DFT results

## alpha-alumina, complex of a Ge atom occupying an Al lattice site and a La atom occupying an Al lattice site, charge-state-specific ground-state geometry
DD-r2SCAN results
remark: not checked against measurements
relaxation volume at charge -1, Fermi level at the top of the valence band: 28.7 Å³
relaxation volume for q = -1, EF at the CBM: 20.6 Å³
formation energy shift per percent of tensile biaxial (001) strain, q = -1, at EF = EV: -1157 meV/%
lowest slope of formation energy vs. tensile strain among defect orientations, uniaxial stress along [100], charge -1, Fermi level at the valence band maximum: -431 meV/%
maximum strain derivative of the defect formation energy over orientations, uniaxial tension along [100], charge state -1, Fermi level at the VBM: -371 meV/%

## Pd diffusion along the coincidence interface of Rh(111) with Al-terminated α-Al2O3(0001), matched at 3:1 surface cells, rotated by 30°, Al2O3 strained by -2.2% and -2.2%
r2SCAN meta-GGA results
remark: this method missed its lab check; an idealized interface; the cell's two interfaces act on each other across the thin layer
E_seg relative to the most stable bulk Rh site (negative = bound): -0.19 eV

## free-standing ZrO2 slab (parent phase: polar orthorhombic Pca21, orientation: (101), cation layers: 8), polar axis along c, 3 O replaced by NH on each surface per 37 Å² cell
r2SCAN+rVV10 results
remark: not checked against measurements; it may have no barrier to the lower form; only metastable
mean d(N–cation) of interior N with 4 cation neighbours: 2.15 Å
mean Bader partial charge of 4-fold cation-coordinated N in the film interior: -1.66 e

## bare monoclinic HfO2(001), F atom (bonded to Si, and to Hf of the surface; F-Si 1.69 Å, F-surface Hf 2.34 Å; one of 2 alike) of intact adsorbed SiF4, coverage 0.95 per nm²
HSE06 ΔSCF on r2SCAN+rVV10 geometries results
remark: not checked against measurements; the surface is metastable, as it has a lower form; at best metastable, as a reacted form is lower; a bond of the surface opens
F 1s binding energy minus that of F bonded to Si in gaseous SiF4: -2.55 eV

## Al(C2H5)2 on the Al/Cu-terminated η2-CuAl(001) surface, with a the longest and b the shortest cell axis
r2SCAN+rVV10//rev-vdW-DF2 results
remark: the same calculation in rev-vdW-DF2 missed its lab check
formation energy E_f with respect to solid aluminum and gaseous CH4 and H2: 2.10 eV

## vacant O site near the interface of SiO2 on 4H-SiC (0001) and (000-1), 2.6 Å into the amorphous SiO2 from interface 1, the Si face (0001) of 4H-SiC against SiO2
r2SCAN meta-GGA results
remark: one site in one model; shallow levels aren't counted
favored charge state with the Fermi energy at the 4H-SiC VBM: 2 e
equilibrium charge state at EF = EC in 4H-SiC: 0.00 e

## fluorinated monoclinic HfO2(-111), with 18.3 F per nm², reaction Hf(acnac)* + 3 F* → Hf vacancy + HfF3(acnac)(g) (acnac = 4-iminopent-2-en-2-olate) at a top Hf atom (originally bonded to 6 F; already out on the surface, 6.3 Å from its lattice site), in a rebuilt form of the surface, 1.31 nm² cell
rev-vdW-DF2//r2SCAN+rVV10 results
remark: not checked against measurements; the surface has many rebuilt forms, and lower ones may exist; the surface is metastable, as it has a lower form
desorption energy of the volatile etch product: 2.37 eV

## amorphous indium gallium oxide with an atomic In:Ga ratio of 1:5, Ga atom (bonded to 5 O; 3.70 Å from the defect) at an O vacancy (charge 0; the missing O was bonded to 1 In and 2 Ga; nearest metals Ga at 1.6 Å, Ga at 2.1 Å, In at 2.2 Å, Ga at 3.0 Å and Ga at 3.3 Å)
r2SCAN meta-GGA results
remark: such values missed their lab check; a learned potential made the glass
⁷¹Ga quadrupolar coupling constant C_Q: -9.7 MHz
asymmetry parameter η of the electric field gradient tensor: 0.12

## ferroelectric Pca2_1 Hf0.5Zr0.5O2(001) film sandwiched between Mo(110) electrodes under short-circuit conditions, 8 cation planes, ordered alloy film, bcc Mo strained in-plane to the film, monodomain with abrupt interfaces, P from cubic fluorite, top electrode's first atomic layer swapped entirely for Ru, down-polarized (away from the top interface)
r2SCAN+rVV10 results
remark: not checked against measurements
Pz(mid-film structure) − Pz(cubic fluorite) at zero field: 50.9 μC cm⁻²
electric displacement D at the film center: 49.9 μC cm⁻²
out-of-plane strain εzz in the middle of the film (vs. bulk at the same in-plane lattice constants): 0.1 %
mean out-of-plane polar shift between the cation and anion sublattices in the bulk: 0.29 Å

## amorphous Ga-Zn oxide (Ga:Zn = 1:2), O atom (bonded to 2 Ga and 1 Zn; 2.89 Å from the defect) at interstitial H (charge +1; as a hydroxyl; nearest metals Zn at 2.5 Å, Zn at 2.5 Å, Zn at 2.5 Å, Zn at 2.8 Å and Zn at 2.8 Å)
r2SCAN meta-GGA results
remark: such values missed their lab check; a learned potential made the glass
electric quadrupole coupling constant C_Q of the O-17 nucleus: 5.59 MHz
asymmetry parameter η of the electric field gradient tensor: 0.46

## RuSi (space group Pm-3m), Mn on Ru's site
r2SCAN meta-GGA results
remark: not checked against measurements
solution energy of Mn relative to bulk Mn and bulk Ru: 0.73 eV

## O_i point defect near the interface of a-Al2O3 on a-InGaZn4O7, depth 6.4 Å in amorphous InGaZn4O7 measured from interface 2, 3 In bonds in the 0 charge state, 3 In bonds in the -2 charge state, EF at VBM(a-InGaZn4O7), chemical potential from isolated O2
r2SCAN meta-GGA results
remark: one site in one model; includes a wider rearrangement of the stack; not converged with the cell's size; its depth differs with its charge; not checked against measurements
E_form(q = -2): 2.52 eV

## wurtzite gallium nitride (space group P63mc), complex of an O atom occupying a N lattice site and a Ga-site vacancy, spin state with total moment 2 μB for defect charge 0 and 1 μB for defect charge -1
HISS results
remark: the spin is unsure
ΔQ (0/-1): 1.80 amu^½ Å
ΔR_max between charge states 0 and -1: 0.11 Å

## cleavage of adsorbed CH2CO to adsorbed CH2 plus adsorbed CO on Si-terminated MnP-type RhSi(011) (b < a < c) precovered to 15.2 Si per nm², surface cell area 1.58 nm²
RPBE//rev-vdW-DF2 results
remark: not checked against measurements; an adsorbed state may be short-lived; the surface itself rearranges
energy change of the surface reaction, each species adsorbed on its own: 0.49 eV

## lanthanum and scandium co-doped monoclinic ZrO2 (P21/c) on 3.12% and 3.12% of cation sites respectively, with 1.56% of O sites vacant for charge compensation, no applied stress, one SQS realization with cell contents Zr30LaScO63
r2SCAN+rVV10 results
remark: not checked against measurements
mean optical dielectric constant: 4.85

## amorphous gallium zinc oxide with an atomic Ga:Zn ratio of 1:1, O atom (bonded to 2 Ga and 2 Zn; 3.06 Å from the defect) at an O vacancy (charge +2; the missing O was bonded to 2 Ga and 1 Zn; nearest metals Zn at 1.5 Å, Ga at 2.1 Å, Ga at 2.9 Å, Zn at 3.1 Å and Ga at 3.3 Å)
r2SCAN meta-GGA results
remark: not checked against measurements; a learned potential made the glass; includes a lasting rearrangement of the glass; without the cell's charged background, about 0.2 eV higher per unit of positive charge; with the core hole its sign may differ
O 1s BE shift (initial state only) vs. mean O BE of the defect-free film: 1.15 eV
change in the atom's initial-state O 1s binding energy on introducing the defect: 0.01 eV